Calculated properties

double perovskite Cs2AgAsBr6 / WC / shear modulus (Hill average): 12.56 GPa / Young's modulus (Hill average): 33.10 GPa / elastic constant C11: 55.47 GPa / elastic constant C12: 17.55 GPa / elastic constant C44: 9.48 GPa
TiAlN2 in P4/mmm / DFT (PBEsol) (remark: without LO-TO splitting) / top optical phonon: 599 cm-1